r2SCAN+rVV10 gives the reaction O-H* + WF6 → O-WF5* + HF (first ligand exchange) on 4H-SiC(0001) terminated by OH at full coverage, one per top Si atom (0.98 nm² slab cell) (remark: not checked against measurements; on the hexagonally stacked one of this polytype's two terraces) an energy of the separated products relative to the separated reactants of 0.11 eV, a reaction energy ΔE, separated reactants → adsorbed products (before desorption) of -0.22 eV and a desorption energy E_des (gaseous product) of 0.33 eV.

r2SCAN+rVV10 gives a w-Al₀.₆₇Sc₀.₃₃N(0001) capacitor (W(110) electrodes, shorted, V = 0) (8 cation planes thick, ordered alloy with zigzag chains of the rarer cation, bcc W strained to fit the film, abrupt single-domain model, with 1 N added for each outermost cation at its top interface, polarized away from the top interface) (remark: not checked against measurements; an electrode reconstructed) an out-of-plane zero-field polarization of the structure at the film center, relative to the layered hexagonal phase of 98.7 μC cm⁻², an electric displacement field (D) at the film midplane of 95.6 μC cm⁻² and an out-of-plane lattice strain in the center of the film relative to bulk under the same in-plane strain of -0.8 %.

r2SCAN meta-GGA gives Mg on Hf's site next to S on O's site in monoclinic HfO2 (space group P21/c) (charge +2, at a 3-fold site of O, C1 symmetry, local vibrational mode: the 2nd highest of 2, mainly a stretch of O-S) (remark: its lab check passed, but had no case like this; may lie within the host's longitudinal optical band) a harmonic isotope shift for ³²S → ³⁴S at the S atom of the defect of -5.9 cm^-1.

RPBE gives the Σ3 (110) twist grain boundary in bcc Mo (loaded normal to the GB at 0 K, lateral dimensions fixed, 39-site bicrystal, minimum width 2.7 Å, GB spacing 15 Å, 450 eV cutoff, strain relative to the clean bicrystal length, tension positive) a normal component of stress at 18% extension of 36.5 GPa and a normal component of stress at 18.75% extension of 36.9 GPa.

r2SCAN ΔSCF on r2SCAN+rVV10 geometries gives a Si atom (bonded to 2 H and 2 N, and to Si of the surface) of intact adsorbed SiH2(NEt2)2 on pristine p(2×2)-reconstructed Si(100) with buckled dimers (surface concentration Γ = 0.42 nm⁻²) (remark: its lab check passed, but had no case like this; partly dissociated, with a bond stretched by over 18%; at best metastable, as a reacted form is lower) a binding energy Eb of the silicon 2p3/2 level with respect to the vacuum level of the surface without adsorbates (calibrated to one measured line) of 105.39 eV, a ΔEB(Si 2p3/2) relative to the substrate line of 1.15 eV, an initial-state Si 2p3/2 chemical shift referenced to the substrate signal of 0.65 eV and a final-state component of the Si 2p3/2 CLS (referenced to the substrate line) of 0.50 eV.

r2SCAN+rVV10 predicts that a w-AlN(0001) capacitor (Pt(111) electrodes, shorted, V = 0) (8 cation planes thick, fcc Pt strained to fit the film, abrupt single-domain model, with 1 N added for each outermost cation at its top interface, polarized away from the top interface, planes counted from the interface that the polarization points away from) (remark: not checked against measurements; an electrode reconstructed) has an average cation Bader charge in cation layer 7 of 2.40 e and an average cation Bader charge in cation layer 8 of 2.35 e.

RPBE//rev-vdW-DF2 predicts that the reaction Al(CH3CH(CH2)CH3)3(g) + RuCp2(g) → RuAl(s) + 23/8 CH3C(CH2)CH3(g) + 7/2 CH3CCH(g) (remark: this method missed its lab check, putting depositions too far uphill) has an electronic contribution to the reaction energy of 4.07 eV, a ΔrG at 200 °C, pi = 1 bar for every gas of -0.18 eV, a ΔrG at 300 °C, pi = 1 bar for every gas of -0.99 eV and a ΔrG at 400 °C, pi = 1 bar for every gas of -1.79 eV.

harmonic transition-state theory on optB88-vdW//rev-vdW-DF2 gives the dissociation of Co(CO)₃(NO)* into Co(CO)₃* and NO* on the Al/Co-terminated CoAl(110) surface precovered with 17.6 Co atoms per nm² (simulation cell of 0.91 nm² in the surface plane) (remark: the same calculation in rev-vdW-DF2 missed its lab check on clean surfaces' barriers; it may split as it lands; no saddle was found on the path; may be too fast, as any rise to the separated fragments isn't counted) a base-10 logarithm of the forward reaction rate constant in s⁻¹ at 200 °C of 6.4, a base-10 logarithm of the forward reaction rate constant in s⁻¹ at 300 °C of 7.9 and a base-10 logarithm of the forward reaction rate constant in s⁻¹ at 400 °C of 8.9.

r2SCAN on HSE06 geometries gives zinc at the boron position in c-boron nitride (charge 0, spin 1/2, about C3v symmetry, nucleus: N with 3 B at 1.50 to 1.53 Å and 1 Zn at 1.81 Å, 2.96 Å from the atom with the most spin, mean of 3 alike) a ¹⁴N quadrupole coupling constant e²qQ/h of -1.84 MHz and a N↑ − N↓ in the atom's Voronoi cell of 0.045 electrons.

r2SCAN on r2SCAN+rVV10 geometries gives a Cl atom (bonded to Zr; accepting an H bond from N; one of 2 alike) of intact adsorbed ZrCl4 on β-Si₃N₄(101̄0) surface with 4.5 NH₂ and 4.5 NH groups per nm² (surface concentration Γ = 0.76 nm⁻²) a ground-state Bader charge of Cl of -0.68 e, a final-state Bader charge of Cl, including the core-hole charge of 0.04 e and a gain in QTAIM electron population of the adsorbate due to the core hole (exaggerates the charge transfer) of 0.14.

HSE06 + one-dimensional multiphonon theory gives Ir on Ti's site in rutile TiO2 (space group P42/mnm) (net spin 1 μB at charge 0 and 0 μB at charge -1) (remark: depends on the cell's size; the host also self-traps holes; other routes probably dominate; such values missed their lab check badly, and real capture can be far faster) a direct nonradiative multiphonon hole capture cross section at T = 300 K, initial charge state -1 of 5.8e-20 cm², a direct nonradiative multiphonon hole capture cross section at T = 150 K, initial charge state -1 of 2.3e-20 cm², a direct nonradiative multiphonon hole capture cross section at T = 450 K, initial charge state -1 of 1.9e-19 cm², a hole trapping coefficient at 300 K via direct multiphonon emission, trap charge state -1 prior to capture of 4.2e-13 cm³/s and an apparent activation energy Eσ for hole capture at charge -1, from the cross-section near 300 K of 0.06 eV.

r2SCAN+rVV10 predicts that rock salt Zn0.67Mg0.33O with Be on 4.17% of the cation sites (stress-free, one quasi-random Zn30Mg16Be2O48 cell) has a V per cation of 18.92 Å^3.

r2SCAN meta-GGA gives aluminum at the silicon position next to aluminum at the silicon position in sinoite (disilicon dinitride oxide) (C1 geometry, q = 0) a length of the defect's Al-O bond of 1.692 angstrom and a total magnetic moment (spin contribution) of 2 μ_B.

HSE06 hybrid DFT gives the sulfur vacancy in cubic zinc sulfide (spin-polarized, total moment 1 μB at charge state +1 and 0 μB at charge state 0) (remark: one charge is never the lowest (negative U); such energies were too low in their lab check) a vertical emission energy for radiative electron capture at charge state +1 of 0.89 eV and a Franck-Condon photoionization energy for hole release from charge +1 of 2.49 eV.

HSE06 on r2SCAN+rVV10 geometries predicts that w-Al₀.₆₇Sc₀.₃₃N with 8.33% As on the anion sublattice (fully relaxed, single Al₃₂Sc₁₆N₄₄As₄ SQS) (remark: this method missed its lab check) has a calculated bandgap (counting any defect levels) of 2.71 eV.

HSE06 on r2SCAN geometries gives interstitial W in amorphous Ta₃N₅ (q = +6, cell-to-cell mean) (remark: not checked against measurements; a learned potential made the glass; a saddle is unconfirmed; a lower path may be missing; the glass settles at the lowest site, which raises the barrier) a barrier for 10 Å migration out of its deepest site of 8.22 eV.